DFT results

[r2SCAN+rVV10] demicheleite-(Cl) (BiSCl) in Pnma: highest zone-centre vibrational wavenumber excluding the longitudinal-optical (LO) shift = 304 cm⁻¹, position of the strongest Raman peak = 289 cm⁻¹, dS/dΩ of the strongest Raman line with ω > 50 cm⁻¹ = 2460.2 10⁻⁹ per cm and steradian, combined scattering efficiency of all Raman peaks above 50 cm⁻¹ (longitudinal optical phonons omitted) = 8794.3 10⁻⁹ per cm and steradian, area of the strongest Raman peak normalized to the total area above 50 cm⁻¹ (LO phonons omitted) = 28 %